First-principles data

Mg2Cu (Fddd), neutral Cu-on-Mg antisite (site 2 of 2), 36-atom cell, Cu-rich / mBEEF (remark: doubtful: it includes the strain energy of another functional's geometry) / energy of formation 0.1 eV
BaInO<sub>3</sub> (No. 221), neutral Ba<sub>In</sub> center, relative to the pure elements, supercell of 35 atoms / DFT-HSE06 (remark: doubtful: it includes the strain energy of another functional's geometry) / energy of formation 0.6 eV
Sc<sub>4</sub>Al<sub>3</sub>N<sub>7</sub> (No. 12), neutral Va<sub>Al</sub> center (site 2 of 2), relative to the pure elements, supercell of 42 atoms / MS-B86bl (remark: doubtful: it includes the strain energy of another functional's geometry) / energy of formation 8.0 eV
Cd6S2Se3Te (P3m1), neutral Cd vacancy (site 6 of 6), 48-atom cell, from the pure elements / DFT-r2SCAN (remark: doubtful) / energy of formation 3.4 eV
In2GaAl3P6 (P3m1), neutral P vacancy (site 1 of 6), 36-atom cell, from the pure elements / PET-OMat-S (machine-learned potential) / energy of formation 1.8 eV
ordered SnSe<sub>1.5</sub>Te<sub>0.5</sub> (No. 6), neutral Se<sub>Te</sub> center, relative to the pure elements, supercell of 24 atoms / optB88-vdW (remark: doubtful: it includes the strain energy of another functional's geometry) / energy of formation -0.6 eV
NbMoSSe<sub>3</sub> (No. 25), neutral Se<sub>S</sub> center, relative to the pure elements, supercell of 24 atoms / rVV10 / energy of formation 0.6 eV
ScPd2Ag (P4/mmm), neutral Pd-on-Ag antisite, 32-atom cell, from the pure elements / DFT-HSE06 (remark: doubtful: it includes the strain energy of another functional's geometry) / energy of formation -1.6 eV
Hf3GaN (Cmcm), neutral N interstitial, 30-atom cell, from the pure elements / DFT-HSE06 (remark: doubtful: it includes the strain energy of another functional's geometry) / energy of formation -1.3 eV
Mg<sub>2</sub>FeRh<sub>4</sub>Ge (No. 123), neutral Va<sub>Fe</sub> center, relative to the pure elements, supercell of 32 atoms / DFT-r2SCAN / energy of formation 2.7 eV
Sr<sub>4</sub>RuGaO<sub>8</sub> (No. 65), neutral Va<sub>Sr</sub> center (site 1 of 2), relative to the pure elements, supercell of 28 atoms / DFT-PBEsol (remark: not the ground state) / energy of formation 7.1 eV
Hf<sub>3</sub>Zr<sub>2</sub>C<sub>2</sub>N<sub>3</sub> (No. 107), neutral Va<sub>C</sub> center (next to 5 Hf and 1 Zr), relative to the pure elements, supercell of 50 atoms / MACE-MPA-0 (machine-learned potential) / energy of formation 2.2 eV
MgScCo<sub>4</sub>B<sub>4</sub> (No. 123), neutral Va<sub>Mg</sub> center, relative to the pure elements, supercell of 40 atoms / DFT-r2SCAN / energy of formation 2.6 eV
La3Pt2NiZn3 (P-62m), neutral Pt-on-Zn antisite, 27-atom cell, from the pure elements / mBEEF (remark: doubtful: it includes the strain energy of another functional's geometry) / energy of formation -0.9 eV
KCu<sub>2</sub>TaSe<sub>4</sub> (No. 6), neutral O<sub>i</sub> center, relative to the pure elements, supercell of 32 atoms / SevenNet-l3i5 (machine-learned potential) / energy of formation -1.4 eV
V<sub>7</sub>Al (No. 65), neutral Va<sub>V</sub> center (next to 2 Al and 6 V), supercell of 32 atoms, under aluminum-rich conditions / PET-OMat-S (machine-learned potential) / energy of formation 2.5 eV